Calculated properties

r2SCAN meta-GGA predicts that trigonal LiBO$_2$ in P3$_1$21 has a density of 2.79 g/cm³, an energy above competing phases of 133 meV/atom and a cohesive energy of 5.79 eV/atom. Experiment gives LiBO2 (phase not stated) a density of 2.18 g/cm³ (298 K, monoclinic). r²SCAN+rVV10 gives trigonal zinc iodide (ZnI$_2$) in P3m1 a density of 4.95 g/cm³, an energy above competing phases of 154 meV/atom and a cohesive energy of 2.05 eV/atom. As measured, ZnI2 (I41/acd) has a density of 4.736 g/cm³ (298 K) and a cohesive energy of 1.83 eV per atom. r²SCAN+rVV10 gives monoclinic lithium bismuth sulfide (Li$_7$BiS$_2$) in C2/m a density of 3.16 g/cm³, an energy above competing phases of 78 meV/atom and a cohesive energy of 3.08 eV/atom. r²SCAN+rVV10 predicts that MgZn3TeS3 in P3m1 has a density of 4.14 g/cm³ and a cohesive energy of 3.30 eV/atom. r2SCAN meta-GGA predicts that tetragonal calcium titanium nitride (CaTiN$_2$) in I$\bar{4}$2d has a density of 3.37 g/cm³, an energy above competing phases of 80 meV/atom and a cohesive energy of 5.65 eV/atom. r2SCAN meta-GGA gives KSbF6 in Ia-3 a density of 3.49 g/cm³, an energy above competing phases of -244 meV/atom and a cohesive energy of 3.86 eV/atom. Experimentally, it has a density of 3.457 g/cm³ (cubic). r²SCAN+rVV10 predicts that rhombohedral Sn$_2$SbTe in R3m has a density of 6.54 g/cm³, an energy above competing phases of 50 meV/atom, a cohesive energy of 3.16 eV/atom and a states at Fermi level of 0.42 per eV per atom. r2SCAN meta-GGA predicts that cubic iridium silicide (Ir$_5$Si$_{11}$) in Im$\bar{3}$m has a density of 8.60 g/cm³, a cohesive energy of 5.93 eV/atom and a states at Fermi level of 0.24 per eV per atom.